DFT results

Q: What does PBEsol give for Al2GaInP3As (space group Cm) (remark: doubtful: it includes the strain energy of another functional's geometry)?
A: The energy relative to the composition-weighted average of Ga<sub>2</sub>Al<sub>2</sub>P<sub>3</sub>As and In<sub>2</sub>Al<sub>2</sub>P<sub>3</sub>As in their Cm forms is 2.368 meV atom⁻¹.